Computed values

crystal, symmetry, theory, elastic stiffness coefficient c13 [GPa], elastic stiffness coefficient c33 [GPa], elastic stiffness coefficient c44 [GPa], Poisson's ratio (Voigt–Reuss–Hill average), isotropic aggregate VP [km s⁻¹], aggregate shear-wave velocity VS [km s⁻¹]
MoSi2-type Ti₂Pd, #139, DFT-PBEsol, 128.3, 193.2, 92.41, 0.308, 5.852, 3.082
RaSrF₂, #166, DFT-HSE06, 20.34, 56.15, 16.68, 0.299, 3.307, 1.771